Calculated properties

Compound	Symmetry	Theory	Compression modulus [GPa]
trigonal Sc5GeTa18S36	P321	r2SCAN+rVV10	99
cubic zinc indium selenide (ZnIn2Se4)	Fd-3m	r2SCAN+rVV10	67
monoclinic Sc2GdCs3O6	C2/m	r2SCAN	95
monoclinic Au3AgPd4Ni2	C2/m	r2SCAN	158
monoclinic SnNa3Ge2P3	Cm	r2SCAN	40
Cs2InAlO4	I-4	r2SCAN	63
Rb2Ba3Mo3Re2O20	I-4	r2SCAN	38
Li4Ru6Ga2Al5	I4/mmm	r2SCAN+rVV10	65
rhombohedral IrRu	R-3m	r2SCAN	359
tetragonal ThAlY2N4H	I4/mcm	r2SCAN	176
rhombohedral Ni3W2Si	R-3m	r2SCAN	291
2H-barium manganese trioxide	P63/mmc	r2SCAN	94